formula, symmetry, case, theory, result
orthorhombic Mo1 Si1 Ti1, "Fmmm, no. 69", in the unit cell of ZrMoSi, r²SCAN+SOC, density of electronic states g(E) within roughly 0.2 eV on either side of the Fermi level 0.927 states/eV per atom
TiCoAl2, P4/mmm, -, WC, density of electronic states g(E) within roughly 0.2 eV on either side of the Fermi level 0.867 states/eV per atom; average Fermi velocity 3.120 10⁵ m/s; spin polarisation near the Fermi level -2.97 %; largest atomic spin magnetic moment 0.344 Bohr magnetons
trigonal As2 Cs1 K2 Rb3, "P3m1, no. 156", "uniaxially strained by +2% along [0001], zero transverse strain", rev-vdW-DF2, density of electronic states g(E) within roughly 0.2 eV on either side of the Fermi level 0.712 states/eV per atom
cubic Cu4 La1 Pd1, "F-43m, no. 216", -, TM, density of electronic states g(E) within roughly 0.2 eV on either side of the Fermi level 0.550 states/eV per atom